Simulation summary

With HSE, we obtain for CdAl<sub>4</sub>Sb<sub>3</sub>AsSe [Pm, No. 6] a photon energy at which the absorption coefficient reaches 10 μm⁻¹ of 2.745 eV, an optical reflectivity at a wavelength of 589 nm of 31.50 %, a refractive index n (λ = 589 nm) of 3.553, a k at 589 nm of 0.123, a refractive index n (λ = 193 nm) of 1.271 and a k at 193 nm of 2.596.
Calculations on HgFeC<sub>4</sub>N<sub>4</sub>S<sub>4</sub> [I-4, No. 82] with HSE yield a density of states within about 0.4 eV of the Fermi energy of 0.000 states/eV per atom and a maximum atom-resolved spin moment of 3.353 μB.